Calculated properties

Ag2GeS2Te [Cmc21]
functional: r2SCAN meta-GGA
calculated band gap: 0.79 eV

C7H7ClO4 [P-1], under an applied pressure of 2 GPa
functional: mBJ
calculated band gap: 3.10 eV